DFT results

| compound | space group | case | method | average nearest-neighbor distance [Å] | vertical height h between the lowest and highest atoms [Å] | average spacing between neighboring layers [Å] |
|---|---|---|---|---|---|---|
| RhSbS3 | P21/m, no. 11 | free-standing 2D crystal, 3L | r²SCAN+D3(BJ) | 2.427 | 23.99 | 8.947 |